Calculated properties

[r²SCAN+rVV10] Ba2ReO5(CN) in Pm: ε_s = 10.4
[DFT-r2SCAN] FeSi4P4 in P1: ε_s = 18.0
[r²SCAN+rVV10] 3R β-copper(I) thiocyanate: ε_s = 5.4
[r²SCAN+D4] LiAu(OH)2 in Pccm: ε_s = 6.5